Calculated properties

We ran PBEsol on r2SCAN+rVV10 geometries on a slab model of the tetragonal HfO2 (100) surface (P42/nmc, free-standing, 7 cation layers) (3.6 x 3.6 x 5.2 Å reference cell for hkl, uncovered surfaces) (remark: not checked against measurements) and found that its surface energy per unit area (mean of both faces) is 1.5 J/m², its energy difference E − E_m (m: bulk monoclinic P21/c phase) is 614.5 meV per cation, its total energy of the corresponding bulk phase relative to the bulk m-phase (P21/c) is 134.8 meV per cation and its magnitude of the vacuum potential step across the slab is 0.00 eV.
When a Pca2_1 Hf0.5Zr0.5O2 (011) slab in vacuum (8 cation layers) (polar axis along c, alternating Hf and Zr planes, 4 H2O adsorbed on each surface and 1 H⁺ transferred from the positive to the negative surface per 37 Å² cell) is calculated with r2SCAN on r2SCAN+rVV10 geometries (remark: not checked against measurements), the surface energy per unit area (mean of both faces, relative to the crystal and free H2O at 0 K) is -0.5 J/m², the formation energy relative to monoclinic P21/c bulk and gas-phase H2O at 0 K is -80.0 meV per cation and the total energy of the corresponding bulk phase relative to the bulk m-phase (P21/c) is 54.6 meV per cation.
We ran r2SCAN+rVV10 on a free-standing (100) film of 6 cation layers cut from polar orthorhombic (Pca21) ZrO2 (polar axis c, with 4 H2O taken up on each face per 26 Å² cell) (remark: this method missed its lab check) and found that its surface energy per unit area (mean of both faces, relative to the crystal and free H2O at 0 K) is -1.1 J/m² and its [E(slab + n H2O) − E(bare slab) − n E(H2O)]/n is -1.134 eV.